First-principles data

Li₇Lu₂Ir₃ [P4/mmm]; DFT (r2SCAN); total magnetic moment per atom: 0.00 μB/atom
BiSc₂O₂ [I4/mmm]; r²SCAN+rVV10; total magnetic moment per atom: 0.00 μB/atom
LiOCN [R3m]; DFT (r2SCAN); total magnetic moment per atom: 0.00 μB/atom
Nb2Al [I4/mmm]; DFT (r2SCAN); total magnetic moment per atom: 0.24 μB/atom
AgBiTi₂O₆ [R3]; hybrid DFT (HSE06); total magnetic moment per atom: 0.00 μB/atom
Y2GeSbS2 [P-4m2]; DFT (PBEsol); total magnetic moment per atom: 0.00 μB/atom
wadeite-type K₂TiSi₃O₉; hybrid DFT (HSE06); total magnetic moment per atom: 0.00 μB/atom
BiCdO2I [P4mm]; rev-vdW-DF2; total magnetic moment per atom: 0.00 μB/atom
RbZn₄AsP₂ [P4/mmm]; hybrid DFT (HSE06); total magnetic moment per atom: 0.00 μB/atom
MgGaBi₃Te [P-3m1]; rev-vdW-DF2; total magnetic moment per atom: 0.00 μB/atom
SrAgAs [P6₃/mmc]; DFT (r2SCAN); total magnetic moment per atom: 0.00 μB/atom
KSnCl₃ [P2₁2₁2₁]; r²SCAN+rVV10; total magnetic moment per atom: 0.00 μB/atom